Relaxed structures from a DFT study of Ba on Al's site in GaAl7N8 (Cm)

They can include metastable forms and reference structures, such as a clean host or a free molecule. Learned potentials proposed many of the starting structures, and made any amorphous part.

A periodic cell (Al27BaGa4N32, charge +3, atomic moments summing to 1.3 μB), relaxed in r2SCAN with forces of up to 0.44 eV/Å left:
64
Lattice="-5.0094 -6.2314 -5.3961 5.0094 -6.2314 5.3961 -5.0098 -6.2314 5.3975" pbc="T T T"
Al -5.2 -7.926 -2.815
N -4.387 -9.272 -1.861
N -5.037 -6.35 -1.872
Al -2.493 -9.295 -1.82
Al -2.049 -6.19 -1.783
N -3.866 -6.055 -1.465
Ga -0.037 -12.395 0.031
N -6.964 -9.298 -0.039
Ga -5.04 -9.306 -0.042
N -1.907 -9.314 -0.028
N -1.894 -3.119 -0.002
N -1.814 -6.221 0.087
Al 0.029 -3.085 0.099
Al -7.46 -10.884 0.838
N -4.407 -10.91 0.783
N 0.693 -10.823 0.76
Al -2.539 -7.787 0.842
Al -2.522 -10.87 0.858
N 0.603 -7.835 0.933
N -4.406 -7.733 0.904
Al -2.49 -4.664 0.903
N 0.588 -1.538 0.926
N 0.606 -4.615 0.956
Al -0.295 -7.191 2.367
N -2.037 -14.052 2.634
N -6.762 -10.878 2.623
Al -4.77 -10.912 2.585
N -6.847 -14.002 2.668
Al -4.95 -13.999 2.689
N -2.274 -10.806 2.697
N -1.981 -7.766 2.701
Al -4.987 -7.653 2.652
N -1.898 -4.662 2.7
Al -0.003 -4.566 2.733
Ba 0.306 -10.04 2.986
N -4.435 -15.552 3.545
Al -2.558 -15.574 3.581
N -4.416 -12.464 3.552
Al -2.464 -12.433 3.561
Al -6.661 -9.328 3.575
N -4.627 -9.268 3.617
Al -2.691 -9.283 3.603
N -4.411 -6.189 3.569
Al -2.558 -6.168 3.628
N 0.584 -6.174 3.552
Al 2.495 -6.207 3.577
Al -5.024 -15.568 5.314
Al -0.032 -6.202 5.338
Ga -4.903 -12.413 5.367
N -1.988 -12.437 5.429
N -2.045 -9.309 5.391
N -1.908 -6.227 5.373
N 3.031 -6.214 5.372
Al -0.12 -12.46 5.535
Ga -0.229 -9.309 5.847
Al 2.475 -7.777 6.231
Al -2.516 -14.025 6.301
Al -2.549 -10.898 6.332
N 0.582 -10.914 6.331
Al -2.551 -7.698 6.326
N 0.593 -7.724 6.255
N -1.888 -13.979 8.075
N -1.915 -10.872 8.092
Al -0.032 -10.891 8.159

A periodic cell (Al27BaGa4N32, atomic moments summing to 0.7 μB), relaxed in r2SCAN with forces of up to 0.14 eV/Å left:
64
Lattice="-5.0094 -6.2314 -5.3961 5.0094 -6.2314 5.3961 -5.0098 -6.2314 5.3975" pbc="T T T"
Al -5.008 -7.929 -2.691
N -4.365 -9.436 -1.848
Al -2.48 -9.381 -1.825
Al -2.364 -6.32 -1.758
Al -2.402 -3.056 -1.771
N -4.201 -6.738 -1.52
N -1.905 -9.364 -0.016
N -6.939 -9.309 -0.037
Ga -5.019 -9.349 -0.034
Ga -0.008 -6.234 0.047
Al -0.01 -3.107 0.041
Al -5.003 -6.337 0.119
N -1.93 -6.246 0.061
N -1.888 -3.109 0.054
Al -7.436 -10.907 0.831
N -4.512 -10.948 0.864
Al -2.632 -10.9 0.858
Al -2.489 -7.826 0.923
N 0.61 -7.839 0.919
Al -2.509 -4.672 0.902
N 0.631 -4.638 0.918
N 0.607 -1.559 0.935
N -4.37 -7.848 0.985
N -6.888 -14.073 2.665
Al -5.024 -14.028 2.672
N -1.889 -13.995 2.709
N -6.955 -10.922 2.71
Al -4.944 -10.907 2.701
N -2.425 -10.891 2.687
Al -5.026 -7.793 2.707
N -1.89 -7.815 2.712
Al 0.008 -7.723 2.704
N -1.908 -4.668 2.693
Al -0.013 -4.689 2.679
Ba 0.025 -11.037 2.806
N -4.41 -15.559 3.51
N -4.373 -6.248 3.486
Al -2.523 -15.576 3.579
N -4.508 -12.509 3.601
Al -2.636 -12.49 3.607
N -4.528 -9.308 3.649
Al -2.639 -9.316 3.602
Al -2.492 -6.238 3.58
N 0.598 -6.179 3.574
Al 2.492 -6.226 3.571
N 0.782 -8.993 3.739
Al -4.997 -15.56 5.304
N -1.899 -12.47 5.369
N -1.961 -9.35 5.371
Ga -0.002 -9.28 5.44
N -1.889 -6.272 5.366
Al -0.008 -6.249 5.356
N 3.051 -6.215 5.382
N -4.25 -17.085 5.935
Al -2.51 -14.028 6.294
Al -2.488 -10.91 6.285
N 0.603 -10.948 6.266
Al -2.506 -7.788 6.289
Al 2.511 -7.769 6.302
N 0.632 -7.708 6.343
N -1.878 -13.982 8.064
N -1.874 -10.923 8.07
Al 0.016 -10.909 8.07
Ga 0.002 -12.459 10.703

A periodic cell (Al27BaGa4N32, charge +2, atomic moments summing to 0.7 μB), relaxed in r2SCAN with forces of up to 0.34 eV/Å left:
64
Lattice="-5.0094 -6.2314 -5.3961 5.0094 -6.2314 5.3961 -5.0098 -6.2314 5.3975" pbc="T T T"
Al -5.021 -7.868 -2.682
Al -7.518 -9.365 -1.807
N -4.368 -9.391 -1.824
Al -2.486 -9.37 -1.805
Al -2.473 -6.301 -1.757
Al -2.32 -3.025 -1.73
N -4.338 -6.535 -1.644
N -1.901 -9.379 0.023
N -6.948 -9.325 -0.013
Ga -5.017 -9.318 -0.019
Al -5.015 -6.301 0.068
N -1.949 -6.254 0.052
Ga -0.025 -6.23 0.058
N -1.868 -3.117 0.075
Al 0.007 -3.133 0.065
Al -2.634 -10.925 0.838
Al -7.357 -10.918 0.864
N -4.51 -10.927 0.919
Al -2.494 -7.819 0.93
Al -2.502 -4.682 0.918
N 0.635 -4.654 0.941
N 0.619 -1.587 0.939
N 0.611 -7.856 0.96
N -4.368 -7.804 0.966
N -6.9 -14.054 2.697
Al -5.035 -14.025 2.712
N -1.902 -14.033 2.72
N -2.366 -10.967 2.695
N -6.996 -10.9 2.735
Al -5.015 -10.934 2.73
Al -5.004 -7.783 2.698
N -1.877 -7.844 2.731
Al 0.003 -7.627 2.715
N -1.903 -4.689 2.71
Al -0.012 -4.651 2.697
Ba -0.022 -10.695 2.81
N -4.362 -6.245 3.529
N -4.405 -15.575 3.551
Al -2.608 -12.559 3.646
N -4.484 -12.503 3.621
N -4.527 -9.347 3.636
Al -2.652 -9.316 3.637
Al -2.479 -6.245 3.602
Al 2.513 -6.21 3.582
N 0.617 -6.139 3.621
N 0.853 -8.855 3.829
Al -5.027 -15.508 5.298
Ga -5.039 -6.319 5.326
N -1.909 -12.472 5.396
N -1.946 -9.36 5.379
N -1.878 -6.274 5.391
Al 0.001 -6.238 5.393
N 3.048 -6.232 5.398
Ga -0.004 -9.273 5.532
N -4.235 -17.118 5.905
Al -2.494 -14.026 6.315
Al -2.489 -10.922 6.311
N 0.607 -10.937 6.282
Al -2.503 -7.793 6.314
Al 2.519 -7.787 6.331
N 0.636 -7.694 6.378
N -1.856 -13.97 8.083
N -1.871 -10.906 8.094
Al 0.013 -10.916 8.084

A periodic cell (Al27BaGa4N32, charge +2, atomic moments summing to 0.7 μB), relaxed in r2SCAN with forces of up to 0.19 eV/Å left:
64
Lattice="-5.0094 -6.2314 -5.3961 5.0094 -6.2314 5.3961 -5.0098 -6.2314 5.3975" pbc="T T T"
Al -4.989 -7.864 -2.641
Al -7.504 -9.355 -1.81
N -4.365 -9.415 -1.823
Al -2.487 -9.364 -1.815
Al -2.479 -6.312 -1.741
Al -2.327 -3.045 -1.727
N -4.305 -6.526 -1.62
N -1.958 -12.453 0.015
N -1.901 -9.369 0.014
N -6.937 -9.318 -0.015
Ga -5.006 -9.314 -0.018
Al -4.99 -6.309 0.066
N -1.93 -6.248 0.056
Ga -0.012 -6.222 0.055
N -1.875 -3.112 0.079
Al 0 -3.128 0.085
Al -7.352 -10.914 0.844
Al -2.648 -10.903 0.81
N -4.512 -10.937 0.929
N 0.617 -7.854 0.947
Al -2.501 -7.811 0.928
Al -2.5 -4.682 0.924
N 0.638 -4.654 0.95
N -4.373 -7.809 0.986
N 0.617 -1.579 0.956
N -6.884 -14.046 2.7
Al -5.022 -14.011 2.699
N -1.884 -14.013 2.727
N -7.014 -10.905 2.723
Al -5.051 -10.91 2.733
N -2.433 -10.917 2.708
Ba -0.027 -10.777 2.678
Al -5.018 -7.786 2.704
N -1.89 -7.83 2.729
Al -0.014 -7.653 2.696
N -1.896 -4.683 2.713
Al -0.003 -4.671 2.711
N -4.393 -15.56 3.538
N -4.362 -6.25 3.525
N -4.471 -12.472 3.603
Al -2.48 -6.235 3.601
N 0.615 -6.181 3.615
Al 2.511 -6.212 3.586
Al -2.597 -12.562 3.67
N -4.535 -9.338 3.655
Al -2.666 -9.267 3.662
N 0.815 -8.893 3.835
Al -5.026 -15.495 5.28
Ga -5.034 -6.327 5.313
N -1.899 -12.473 5.407
N -1.959 -9.357 5.391
N -1.875 -6.275 5.389
Al 0.002 -6.252 5.391
Ga -0.022 -9.3 5.543
N -4.221 -17.115 5.837
Al -2.491 -14.028 6.321
Al -2.487 -10.925 6.318
N 0.612 -10.945 6.297
Al -2.502 -7.786 6.325
Al 2.522 -7.784 6.341
N 0.64 -7.714 6.363
N -1.872 -13.982 8.099
N -1.868 -10.911 8.1
Al 0.017 -10.913 8.09

A periodic cell (Al55BaGa8N64, charge -1), relaxed in r2SCAN with forces of up to 0.14 eV/Å left:
128
Lattice="-10.0192 -6.2314 0.0014 10.0192 -6.2314 -0.0014 -0.0004 -6.2314 10.7936" pbc="T T T"
N -6.912 -6.232 0.006
Al -4.993 -6.231 0.002
Ga 9.998 -6.231 0.008
Al -2.56 -10.887 0.871
N 0.611 -10.88 0.939
Al 2.522 -10.849 0.855
Al -7.497 -7.847 0.856
N -4.344 -7.756 0.883
Al -2.473 -7.792 0.889
N 0.617 -7.828 0.925
Al 2.523 -7.785 0.908
N 5.58 -7.761 0.898
Al 7.459 -7.808 0.869
N -4.344 -4.706 0.883
Al -2.473 -4.671 0.889
Al 2.523 -4.679 0.908
N 5.58 -4.702 0.898
N 0.616 -4.635 0.926
N 0.611 -1.582 0.938
N 3.273 -10.553 2.481
N -6.747 -8.142 2.482
N -2.016 -10.816 2.637
N 8.003 -7.879 2.635
Al -4.98 -10.923 2.71
Al -0.158 -10.855 2.667
Al 5.054 -10.846 2.654
Al -4.965 -7.849 2.656
N -1.904 -7.781 2.702
Al -0.002 -7.789 2.703
Al 5.039 -7.772 2.709
Al 9.862 -7.84 2.666
N 3.126 -7.716 2.7
N -1.904 -4.683 2.701
Al -0.002 -4.674 2.703
N 3.126 -4.747 2.7
N 0.627 -9.366 3.545
N -4.438 -6.232 3.549
N 0.627 -3.097 3.546
Al -2.32 -12.463 3.592
N -0.121 -12.463 3.603
Ba 2.363 -12.461 3.603
Al -7.469 -9.424 3.554
N -4.403 -9.36 3.627
Al 7.48 -9.367 3.601
Al -2.539 -9.328 3.602
Al 2.55 -9.271 3.553
N 5.616 -9.334 3.625
Al -2.52 -6.232 3.593
N 0.587 -6.231 3.6
Al 2.495 -6.232 3.602
N 5.702 -6.232 3.558
Ga 0.007 -15.564 5.387
N -1.945 -9.359 5.395
Ga 0.007 -9.361 5.387
N 3.087 -9.362 5.392
Al 5 -9.359 5.397
N -6.932 -9.333 5.394
Al -5.019 -9.334 5.399
N 8.074 -9.336 5.394
N -1.909 -6.231 5.394
Al -0.002 -6.231 5.393
N 3.054 -6.231 5.397
Ga 5.03 -6.231 5.369
N -2.037 -12.463 5.501
Al -0.17 -12.463 5.46
Ga 5.06 -12.463 5.454
N 3.223 -12.463 5.825
Al -2.561 -14.037 6.327
N 0.612 -13.968 6.31
N 0.612 -10.958 6.309
Al -7.509 -10.904 6.298
N -4.441 -10.859 6.33
Al -2.561 -10.889 6.326
Al 7.535 -10.896 6.304
N 5.665 -10.843 6.336
N -4.354 -7.85 6.337
Al -2.484 -7.798 6.305
N 0.61 -7.758 6.316
Al 2.51 -7.79 6.296
N 5.578 -7.834 6.328
N 0.61 -4.704 6.315
Al 2.521 -14.034 6.39
Al 2.521 -10.891 6.39
N -1.906 -14.023 8.102
Al -0.009 -14.019 8.094
N -6.925 -10.908 8.097
Al -5.026 -10.901 8.104
N -1.906 -10.903 8.102
Al -0.009 -10.906 8.094
Al 5.004 -10.897 8.096
N 8.125 -10.912 8.099
Al -5.015 -7.797 8.097
N -1.894 -7.782 8.1
Al -0.002 -7.784 8.096
N 3.094 -7.787 8.096
Al 4.994 -7.793 8.102
Al -0.002 -4.679 8.096
N 3.111 -14.061 8.16
N 3.11 -10.865 8.16
N 0.625 -12.463 8.944
Al -2.493 -15.58 8.991
N 0.577 -15.582 8.986
Al 2.477 -15.589 8.981
Al -7.505 -12.463 8.998
N -4.424 -12.463 8.987
Al -2.518 -12.463 8.987
Al 2.527 -12.463 8.992
N 5.592 -12.463 8.984
Al 7.495 -12.463 8.982
N -4.383 -9.35 8.954
Al -2.493 -9.346 8.991
N 0.577 -9.344 8.985
Al 2.477 -9.337 8.981
N 5.636 -9.344 8.953
N 0.618 -6.231 8.964
N 3.036 -15.548 10.732
N 3.036 -9.379 10.732
N -1.895 -15.582 10.778
Al 0.005 -15.584 10.791
N -1.928 -12.463 10.778
Ga 0.019 -12.463 10.786
N 3.088 -12.463 10.79
Al 4.983 -12.463 10.78
N 8.039 -12.463 10.787
Ga -5.037 -9.359 10.783
N -1.895 -9.344 10.779
Al 0.005 -9.342 10.791
Ga 4.982 -9.335 10.782

A periodic cell (Al55BaGa8N64, atomic moments summing to 0.7 μB), relaxed in r2SCAN with forces of up to 0.13 eV/Å left:
128
Lattice="-10.0192 -6.2314 0.0014 10.0192 -6.2314 -0.0014 -0.0004 -6.2314 10.7936" pbc="T T T"
Al 0.008 -9.351 0.001
N -6.908 -6.237 0.014
N 3.094 -6.242 0
N 8.046 -6.236 -0.002
Ga 9.998 -6.225 0.008
Al -0.004 -3.115 0.003
Al -7.522 -7.852 0.774
Al -2.538 -10.894 0.881
N 0.61 -10.878 0.94
Al 2.513 -10.855 0.874
N -4.334 -7.765 0.869
Al -2.458 -7.794 0.88
N 0.611 -7.825 0.93
Al 2.514 -7.791 0.912
N 5.587 -7.763 0.91
Al 7.466 -7.802 0.882
N -4.358 -4.709 0.896
Al -2.483 -4.671 0.895
Al 2.516 -4.697 0.898
N 5.597 -4.708 0.903
N 0.618 -4.634 0.93
N 0.617 -1.584 0.944
N -6.695 -8.271 2.4
N 3.23 -10.626 2.535
Al -4.864 -7.868 2.644
Al -0.117 -10.863 2.686
Al 5.038 -10.851 2.663
N -1.988 -10.846 2.657
N 8.024 -7.851 2.66
N -1.918 -7.784 2.703
Al -0.008 -7.786 2.707
Al 5.024 -7.783 2.71
Al 9.876 -7.825 2.678
N 3.116 -7.741 2.705
N 3.135 -4.757 2.689
N -1.91 -4.677 2.706
Al -0.012 -4.676 2.702
Al 5.049 -4.707 2.703
N 0.631 -3.096 3.549
Ba 2.468 -12.666 3.561
Al -2.387 -12.461 3.603
N 0.034 -12.454 3.619
Al -7.501 -9.499 3.592
N -4.392 -9.379 3.624
N 0.613 -9.351 3.558
Al 7.479 -9.361 3.606
Al -2.515 -9.344 3.61
Al 2.529 -9.296 3.574
N 5.61 -9.34 3.623
Al 2.489 -6.252 3.605
N -4.452 -6.248 3.551
Al -2.516 -6.229 3.6
N 0.584 -6.226 3.602
N 5.682 -6.242 3.563
Ga 0 -15.559 5.4
N -1.951 -9.353 5.404
Al 4.998 -9.351 5.402
N -6.926 -9.322 5.387
Al -5.006 -9.338 5.404
Ga 0 -9.35 5.399
N 3.087 -9.348 5.403
N 8.073 -9.333 5.396
N -1.914 -6.228 5.398
Al -0.004 -6.226 5.399
N 3.053 -6.223 5.397
Ga 5.023 -6.23 5.38
N -2.012 -12.459 5.48
Ga 5.055 -12.453 5.465
Al -0.137 -12.45 5.459
N 3.187 -12.444 5.801
Al -2.549 -14.028 6.325
N 0.612 -13.966 6.319
Al -7.51 -10.901 6.308
N -4.433 -10.861 6.331
Al -2.548 -10.891 6.329
N 0.605 -10.94 6.325
Al 7.535 -10.894 6.308
N 5.66 -10.843 6.334
N -4.366 -7.841 6.337
Al -2.487 -7.793 6.311
Al 2.506 -7.781 6.303
N 5.588 -7.828 6.327
N 0.609 -7.749 6.323
N 0.613 -4.697 6.317
Al 2.509 -14.033 6.405
Al 2.503 -10.869 6.387
N -1.904 -14.018 8.103
Al -0.009 -14.015 8.104
Al -10.018 -10.906 8.102
N -6.918 -10.9 8.101
Al -5.018 -10.899 8.106
N -1.906 -10.902 8.108
Al -0.011 -10.901 8.105
Al 5.008 -10.897 8.098
N 8.128 -10.912 8.099
Al -5.008 -7.797 8.107
N -1.896 -7.782 8.104
Al -0.003 -7.78 8.102
N 3.099 -7.784 8.102
Al 5.001 -7.791 8.101
N 3.117 -14.055 8.16
N 3.114 -10.87 8.156
N 5.645 -9.344 8.946
Al -2.483 -15.579 8.989
N 0.582 -15.579 8.991
Al 2.481 -15.586 8.993
Al -7.502 -12.456 8.994
N -4.422 -12.461 8.989
Al -2.516 -12.461 8.989
N 0.628 -12.459 8.951
Al 2.527 -12.461 8.997
N 5.596 -12.461 8.989
Al 7.5 -12.461 8.986
N -4.381 -9.35 8.961
Al -2.491 -9.345 8.997
N 0.581 -9.338 8.998
Al 2.48 -9.341 8.972
N 0.623 -6.228 8.969
N 3.056 -9.397 10.731
N -1.892 -15.587 10.781
N 3.04 -15.558 10.751
Al -4.986 -12.463 10.792
N -1.932 -12.458 10.782
Ga 0.015 -12.462 10.789
Al 4.991 -12.469 10.784
Ga -5.032 -9.357 10.787
Ga 5.01 -9.352 10.767
N -1.899 -9.342 10.792

A periodic cell (Al27BaGa4N32, net moment 1 μB), relaxed in HSE06 with forces of up to 0.24 eV/Å left:
64
Lattice="-5.0094 -6.2314 -5.3961 5.0094 -6.2314 5.3961 -5.0098 -6.2314 5.3975" pbc="T T T"
Al -5.158 -7.808 -2.716
Ba -2.525 -6.405 -1.885
Al -2.498 -9.482 -1.783
N -4.372 -9.3 -1.848
N -4.97 -6.219 -1.788
Al -2.46 -3.06 -1.83
N -6.916 -12.454 0.04
Ga -10.003 -12.443 0.004
Al -5.006 -12.449 -0.006
N -1.932 -12.445 -0.007
N -6.946 -9.274 -0.04
Ga -5.01 -9.311 -0.002
N -1.901 -9.307 -0.011
Al 0.011 -9.337 0.012
N -1.898 -3.125 -0.006
Al -0.001 -3.113 0.005
Ga 0.057 -6.222 0.061
N -1.81 -6.215 0.383
N -4.377 -10.917 0.862
Al -2.514 -10.885 0.868
N 0.619 -10.867 0.938
Al -7.488 -10.818 0.865
N -4.391 -7.733 0.931
N 0.618 -1.573 0.945
Al -2.483 -7.782 1.013
N 0.626 -7.847 0.951
Al -2.48 -4.649 0.99
N 0.632 -4.595 0.95
N -6.674 -14.503 2.405
N -6.756 -10.591 2.521
N -2.024 -14.062 2.645
N -1.997 -10.845 2.646
Al -4.798 -14.076 2.653
Al -0.114 -10.864 2.683
Al -4.941 -10.838 2.663
Al -5.008 -7.771 2.718
Al 0.005 -7.793 2.718
Al -0.002 -4.656 2.71
N -1.884 -7.809 2.791
N -1.884 -4.634 2.78
N 0.64 -9.366 3.548
N -4.392 -15.616 3.624
Al -2.52 -15.577 3.612
N -4.422 -12.462 3.551
Al -2.395 -12.448 3.596
N -4.398 -9.305 3.626
Al -2.532 -9.349 3.593
N -4.358 -6.227 3.574
Al -2.467 -6.217 3.612
N 0.589 -6.217 3.594
Al 2.49 -6.237 3.604
N -1.929 -9.414 5.35
Al -0.12 -12.452 5.447
Ga 0.02 -9.37 5.371
N -2.006 -12.457 5.463
Al -2.512 -7.852 6.151
N 0.644 -7.759 6.243
Al 2.509 -7.79 6.238
Al -2.514 -14.017 6.338
Al -2.516 -10.903 6.328
N 0.617 -10.94 6.326
N -1.888 -13.955 8.114
N -1.878 -10.963 8.107
Al 0.019 -10.921 8.109

A periodic cell (Al27BaGa4N32, charge -1), relaxed in HSE06 with forces of up to 0.15 eV/Å left:
64
Lattice="-5.0094 -6.2314 -5.3961 5.0094 -6.2314 5.3961 -5.0098 -6.2314 5.3975" pbc="T T T"
Al -5.155 -7.833 -2.729
N -4.362 -9.306 -1.851
Al -2.446 -9.403 -1.842
Ba -2.627 -6.229 -1.799
Al -2.446 -3.057 -1.842
N -6.943 -9.272 -0.057
Ga -9.991 -12.461 0.003
N -6.915 -12.461 0.028
Ga -5.003 -9.32 -0.017
N -1.895 -9.318 -0.016
N -1.895 -3.142 -0.016
N -1.767 -6.23 0.434
N -4.37 -10.927 0.844
Al -2.513 -10.887 0.842
N 0.628 -10.879 0.941
Al -7.47 -10.826 0.85
N -4.384 -7.738 0.922
N 0.628 -1.581 0.941
N 0.634 -7.865 0.952
Al -2.464 -7.799 1.008
Al -2.464 -4.66 1.007
N 0.634 -4.595 0.953
N -6.712 -14.373 2.478
N -6.712 -10.55 2.479
N -2.016 -14.092 2.623
N -2.016 -10.83 2.623
Al -4.916 -14.07 2.655
Al -4.916 -10.853 2.655
Al -0.145 -10.859 2.667
Al -5.005 -7.778 2.712
Al 0.006 -7.801 2.714
Al 0.006 -4.659 2.714
N -1.881 -7.822 2.792
N -1.881 -4.638 2.792
N -4.388 -12.462 3.549
N 0.648 -9.385 3.545
N -4.397 -15.618 3.624
Al -2.537 -15.573 3.6
Al -2.324 -12.461 3.587
N -0.096 -12.461 3.603
Al -2.537 -9.35 3.6
N -4.397 -9.305 3.624
N -4.359 -6.23 3.565
Al -2.466 -6.23 3.614
N 0.59 -6.23 3.591
Al 2.492 -6.23 3.605
N -1.933 -9.42 5.339
Al -4.999 -15.578 5.402
Ga -4.927 -12.461 5.441
Ga 0.007 -9.371 5.379
Al -4.999 -9.345 5.402
Al -0.002 -6.23 5.388
N 3.086 -6.23 5.39
N -2.021 -12.461 5.487
Al -0.148 -12.461 5.462
Al -2.46 -7.866 6.246
N 0.639 -7.764 6.24
Al 2.496 -7.804 6.238
Al -2.514 -14.03 6.342
N 0.625 -10.954 6.318
Al -2.514 -10.893 6.342
N -1.886 -13.951 8.117
N -1.886 -10.973 8.117
Al 0.004 -10.914 8.109

A periodic cell (Al27BaGa4N32, net moment 1 μB), relaxed in HSE06:
64
Lattice="-5.0094 -6.2314 -5.3961 5.0094 -6.2314 5.3961 -5.0098 -6.2314 5.3975" pbc="T T T"
Al -5.136 -7.827 -2.742
Al -2.458 -9.4 -1.856
N -4.367 -9.31 -1.858
Al -2.458 -3.061 -1.856
Ba -2.559 -6.231 -1.635
N -6.949 -9.289 -0.057
N -6.918 -12.462 0.014
Ga -5.013 -9.331 -0.031
N -1.9 -9.315 -0.028
N -1.9 -3.146 -0.028
N -1.726 -6.23 0.569
N -4.375 -10.927 0.843
Al -2.515 -10.899 0.836
N 0.619 -10.877 0.921
Al -7.484 -10.846 0.851
N 0.633 -7.864 0.944
N -4.391 -7.737 0.907
N 0.633 -4.596 0.944
N 0.619 -1.583 0.921
Al -2.51 -7.886 1.036
Al -2.51 -4.574 1.036
N -6.752 -14.318 2.498
N -6.752 -10.605 2.498
Al -4.936 -14.07 2.642
N -2.005 -14.088 2.618
Al -4.936 -10.853 2.642
N -2.005 -10.835 2.618
Al -0.127 -10.865 2.654
Al -5.012 -7.775 2.706
Al 0.016 -7.804 2.714
Al 0.016 -4.657 2.714
N -1.878 -7.813 2.776
N -1.878 -4.648 2.776
N -4.406 -12.462 3.544
N 0.642 -9.382 3.538
N -4.403 -15.614 3.605
Al -2.538 -15.566 3.599
Al -2.333 -12.462 3.564
N -0.023 -12.462 3.589
Al -2.538 -9.357 3.598
N -4.403 -9.31 3.605
N -4.364 -6.23 3.553
Al -2.477 -6.23 3.619
N 0.59 -6.23 3.582
Al 2.491 -6.23 3.591
N -1.94 -9.403 5.339
Al -4.998 -15.583 5.387
Ga -4.81 -12.462 5.432
Al -0.159 -12.462 5.443
Ga -0.004 -9.361 5.365
Al -4.998 -9.34 5.387
Ga -4.99 -6.23 5.388
Al -0.005 -6.23 5.38
N 3.08 -6.23 5.375
N -2.031 -12.461 5.461
Al -2.475 -7.846 6.247
N 0.635 -7.765 6.239
Al 2.495 -7.793 6.232
Al -2.506 -14.041 6.331
N 0.619 -10.955 6.303
Al -2.506 -10.882 6.331
N -1.888 -13.959 8.103
N -1.888 -10.964 8.103
Al -0.003 -10.917 8.103

A periodic cell (Al27BaGa4N32, charge +1), relaxed in HSE06:
64
Lattice="-5.0094 -6.2314 -5.3961 5.0094 -6.2314 5.3961 -5.0098 -6.2314 5.3975" pbc="T T T"
Al -5.127 -7.801 -2.71
Ba -2.454 -6.544 -1.944
Al -2.489 -9.517 -1.8
N -4.365 -9.295 -1.843
N -4.787 -6.172 -1.76
N -6.914 -12.465 0.05
Al -5.001 -12.445 0.004
N -1.93 -12.435 -0.008
N -6.942 -9.301 -0.009
Ga -5.007 -9.312 0.003
N -1.906 -9.3 -0.022
Al 0.012 -9.331 0.012
Ga 0.038 -6.206 0.047
N -1.894 -3.097 0.01
Al 0.003 -3.104 0.007
N -1.88 -6.171 0.301
N -4.388 -10.909 0.889
Al -2.512 -10.883 0.874
N 0.613 -10.862 0.939
Al -7.511 -10.842 0.879
N 0.61 -7.82 0.939
N -4.398 -7.729 0.928
N 0.626 -4.604 0.941
Al -2.508 -7.782 0.995
Al -2.506 -4.601 0.989
N 0.628 -1.567 0.952
N -6.671 -14.542 2.391
Al -4.813 -14.112 2.637
N -6.83 -10.655 2.603
N -1.99 -14.018 2.684
N -1.971 -10.872 2.656
Al -4.969 -10.846 2.679
Al -0.081 -10.833 2.688
Al -5.01 -7.769 2.718
Al 0.003 -7.771 2.716
Al 0.003 -4.651 2.709
N -1.889 -7.792 2.757
N -1.879 -4.632 2.768
N -4.461 -12.477 3.543
N -4.374 -15.618 3.632
Al -2.503 -15.574 3.628
Al -2.491 -12.436 3.599
N -4.405 -9.314 3.617
Al -2.53 -9.349 3.568
N 0.625 -9.332 3.557
Al 2.52 -9.284 3.602
Al 2.486 -6.253 3.606
N -4.359 -6.231 3.579
Al -2.471 -6.212 3.614
N 0.586 -6.206 3.601
N -1.939 -9.428 5.319
Ga -4.994 -18.671 5.402
N -1.983 -12.467 5.423
Ga 0.006 -9.353 5.377
Al -0.091 -12.431 5.47
Al -2.504 -7.879 6.14
N 0.659 -7.753 6.248
Al -2.516 -14.017 6.33
Al -2.51 -10.913 6.309
N 0.608 -10.913 6.336
Al 2.524 -7.765 6.256
N -1.893 -13.976 8.107
N -1.877 -10.996 8.087
Al 0.02 -10.921 8.118

A periodic cell (Al27BaGa4N32, charge +1), relaxed in HSE06 with forces of up to 0.14 eV/Å left:
64
Lattice="-5.0094 -6.2314 -5.3961 5.0094 -6.2314 5.3961 -5.0098 -6.2314 5.3975" pbc="T T T"
Al -5.155 -7.872 -2.75
Ba -2.548 -6.379 -1.885
Al -2.492 -9.488 -1.779
N -4.367 -9.303 -1.841
N -4.95 -6.214 -1.781
Al -2.454 -3.052 -1.827
N -6.91 -12.456 0.039
Ga -10.002 -12.447 -0.004
Al -4.999 -12.449 -0.001
N -1.925 -12.445 -0.008
N -6.941 -9.278 -0.043
Ga -5.009 -9.321 0.004
N -1.895 -9.315 -0.005
N -1.892 -3.115 -0.001
Ga 0.032 -6.22 0.076
N -1.833 -6.216 0.362
N -4.369 -10.917 0.874
Al -2.506 -10.894 0.87
N 0.622 -10.869 0.932
Al -7.483 -10.821 0.859
N 0.634 -7.839 0.945
N -4.385 -7.742 0.93
N 0.639 -4.603 0.947
N 0.624 -1.574 0.942
Al -2.477 -7.788 1.013
Al -2.474 -4.642 0.991
N -6.696 -14.486 2.421
N -6.778 -10.604 2.529
Al -4.829 -14.084 2.648
Al -0.108 -10.798 2.646
N -2.006 -14.023 2.669
N -1.978 -10.89 2.673
Al -4.968 -10.828 2.657
Al -5 -7.776 2.722
Al 0.013 -7.78 2.716
Al 0.004 -4.664 2.71
N -1.876 -7.82 2.787
N -1.877 -4.627 2.776
N -4.482 -12.463 3.55
N -4.388 -15.611 3.619
Al -2.518 -15.574 3.613
Al -2.546 -12.449 3.595
Al -2.524 -9.353 3.599
N 0.645 -9.358 3.551
N -4.39 -9.314 3.623
N -4.349 -6.232 3.574
Al -2.457 -6.219 3.608
N 0.596 -6.216 3.599
Al 2.497 -6.236 3.602
Al -4.992 -15.562 5.402
N -1.984 -12.46 5.409
Al -5.005 -9.352 5.397
N -1.923 -9.413 5.351
Ga 0.021 -9.361 5.375
Al -0.111 -12.452 5.526
Al -2.505 -7.851 6.149
Al 2.512 -7.781 6.24
Al -2.507 -14.025 6.33
Al -2.509 -10.901 6.32
N 0.622 -10.932 6.327
N 0.648 -7.76 6.251
N -1.881 -13.952 8.105
N -1.872 -10.964 8.096
Al 0.026 -10.922 8.118
